1. LaAsSb [P4/nmm]: SevenNet-0 (machine-learned potential) atomic volume 27.7 Å³ per atom
2. Ta7Mo [I4/mmm], +1% biaxial strain in the (001) plane: r²SCAN (001) out-of-plane strain -1.187 %
3. Lu2ScNbO7 [Cm, monoclinic]: SCAN (remark: doubtful) electron effective mass m* 2.81 m₀
4. YCuGeS3 [P2_1/m, monoclinic]: r²SCAN computed bandgap energy 1.29 eV
5. LuNi2Al5 [Immm, orthorhombic]: GGA-PBEsol formation energy from the elements -0.54 eV per atom
6. α-Li3N: HSE06+BSE median of the energy distribution of optical transitions 3.365 eV
7. Ru4CoAu4 [I4/mmm, tetragonal], -3.6% biaxial strain in the (100) plane: HSE total magnetic moment per atom 0.79 μB per atom
8. CTe2 [P4_2/mnm, tetragonal], at 0.5 GPa: rVV10 (remark: doubtful: the gap is so narrow that the bands may be inverted) electron effective mass m* 0.51 m₀
9. Nb2Se3 [P2_1/m, monoclinic], +3.6% biaxial strain in the (100) plane, other dimensions held: r2SCAN+SOC density of states within about 0.2 eV of the Fermi energy 0.514 states/eV per atom
10. TaNiGa [P-62m, hexagonal], +2% biaxial strain in the (0001) plane: GGA-PBEsol atomic volume 14.1 Å³ per atom
11. HfTi5C4 [P3m1, trigonal], at 12 GPa: LDA density of states within about 0.2 eV of the Fermi energy 0.343 states/eV per atom
12. Li2HPS4 [P1, triclinic], -3% uniaxial strain along [100]: GGA-PBEsol elastic strain energy 0.528 meV atom⁻¹, longitudinal stress in uniaxial tension (+) or compression (−) -0.394 GPa
13. Pt4Cu5Al3 [P3m1, trigonal]: AM05 (remark: doubtful: it includes the strain energy of another functional's geometry) formation energy from the elements -0.46 eV per atom
14. TaS2 [R-3m]: optB88-vdW computed bandgap energy 0.00 eV
15. ZrSn2SSe5 [P3m1, trigonal]: rev-vdW-DF2 electron effective mass m* 0.42 m₀
16. SiTe [C2, monoclinic], +1% uniaxial strain along [100]: HSE06+D3 atomic volume 31.1 Å³ per atom
17. GdCuO3 [R-3c, rhombohedral]: SevenNet-0 (machine-learned potential) lowest q = 0 optical phonon frequency ν_opt (minus sign if imaginary) -44.24 cm^-1
18. Ca2VO4 [I-42d], spins alternating (001) planes: PBEsol+U (remark: doubtful: it includes the strain energy of another functional's geometry) relative energy vs. FM start -5.64 meV per V atom
19. Mg3CdHf4Co6 [Pm, monoclinic]: LDA density of states within about 0.4 eV of the Fermi energy 0.806 states/eV per atom
20. CuPdN2 [I-42d, tetragonal]: PET-OMat-S (machine-learned potential) (remark: without LO-TO splitting) top zone-centre optical mode 454 cm^-1
21. BaAl2ZrO6 [R32, rhombohedral], at 6 GPa: rigid-ion Morse (force field) atomic volume 10.6 Å³ per atom
22. FeCo4Ga3 [R-3m, rhombohedral], -2% biaxial strain in the (0001) plane: GGA-PBEsol total magnetic moment per atom 0.64 μB per atom
23. C18H10F3NO6S4 [P-1, triclinic], at 3 GPa: rVV10 (remark: doubtful) electron effective mass m* 6.18 m₀
24. BaCrO4 [I4_1/a, tetragonal], -1.5% uniaxial strain along [100], other dimensions held: r²SCAN (remark: doubtful) hole eff. mass (directional harmonic avg.) 2.284 m₀